* zinc-blende GaAs (#216), neutral As on the Ga site, 32-atom cell, Ga-rich: DFT-PBEsol defect formation energy 2.67 eV